DFT results

[DFT (PBE)] SrAl2HfO6 in P4/mmm: elastic constant C13 = 106.5 GPa, elastic constant C33 = 347.1 GPa, elastic constant C44 = 141.3 GPa, Poisson's ratio (Hill average) = 0.224, longitudinal speed of sound in a polycrystal = 7.368 km/s, transverse speed of sound in a polycrystal = 4.396 km/s